Simulation summary

Bi<sub>2</sub>S<sub>3</sub>, 2D form, 2L, θ = 180°, S atop Bi by PBEsol+D3(BJ) -> ionization energy 5.85 eV
GaInTe<sub>2</sub>, 2D form, 2L, parallel, top-layer Te over bottom-layer Ga by PBE0+D3(BJ)-ATM (remark: doubtful) -> ionization energy 5.53 eV
ZrS<sub>2</sub>, 2D form, parallel bilayer, S-on-S stacking by PBE+D3(BJ) -> ionization energy 6.39 eV
WSe<sub>2</sub>, 2D form, parallel bilayer, Se-on-Se stacking by r2SCAN -> ionization energy 5.27 eV